DFT results

Co2Cu5 (C2/m) | DFT-PBEsol | lattice constant a: 8.235 Å | lattice constant b: 2.481 Å | lattice constant c: 7.611 Å | density: 9.357 g/cm³ | mean distance to the nearest neighbour: 2.454 Å | β of the conventional cell: 96.13 °